First-principles data

crystal  space group  system  theory  static permittivity, as AMSET was given it  polar phonon's effective energy [meV]
Cs4CdGa12Sb6P4  Cm  -  phonons at Γ and the response to a field (r2SCAN)  17.8  21
AlSb  P63mc  -  phonons at Γ and the response to a field (r2SCAN)  11.5  41
quaternary Heusler AlCoFeTi  -  temperature: 300, bands: hse06, carriers: holes, doping: 19  phonons at Γ and the response to a field (r2SCAN)  53.0  45
In₈Sc₂O₁₁  #87  temperature: 900, bands: hse06, carriers: electrons, doping: 19  phonons at Γ and the response to a field (r2SCAN)  9.9  62
Ba3GaN3  P21/c  temperature: 900, bands: hse06, carriers: electrons, doping: 19  phonons at Γ and the response to a field (r2SCAN)  24.4  44
Ga₂ZnO₄ spinel  -  temperature: 300, bands: hse06, carriers: electrons, doping: 19  phonons at Γ and the response to a field (r2SCAN)  10.5  76
BiSbSe₄  #8  temperature: 600, bands: hse06, carriers: electrons, doping: 19  phonons at Γ and the response to a field (r2SCAN+rVV10)  86.9  16
Mo₃Zn₂O₈  #186  temperature: 900, bands: hse06, carriers: electrons, doping: 19  phonons at Γ and the response to a field (r2SCAN)  13.6  60
PdNi₃Tl₄O₁₄  #166  temperature: 900, bands: hse06, carriers: electrons, doping: 19  phonons at Γ and the response to a field (r2SCAN+U)  20.3  30
Li₃GeSb₃Te₇  #146  temperature: 600, bands: hse06, carriers: electrons, doping: 19  phonons at Γ and the response to a field (r2SCAN)  102.3  17
LiGe2SbTe4  R3m  temperature: 600, bands: hse06, carriers: holes, doping: 19  phonons at Γ and the response to a field (r2SCAN+rVV10)  214.3  22
ordered TlGa₀.₅Al₀.₅Te₂  #121  temperature: 600, bands: hse06, carriers: electrons, doping: 19  phonons at Γ and the response to a field (r2SCAN+rVV10)  29.8  9
HgAs₄  #19  temperature: 600, bands: hse06, carriers: electrons, doping: 19  phonons at Γ and the response to a field (r2SCAN)  18.5  7
ordered AgIn₀.₅Ga₀.₅TeSe  #1  -  phonons at Γ and the response to a field (r2SCAN)  11.9  22
β-RuP₄  -  temperature: 600, bands: hse06, carriers: holes, doping: 19  phonons at Γ and the response to a field (r2SCAN)  19.0  39
Cs2NaPt3RhTe6  R-3m  temperature: 300, bands: hse06, carriers: holes, doping: 19  phonons at Γ and the response to a field (r2SCAN+rVV10)  12.8  12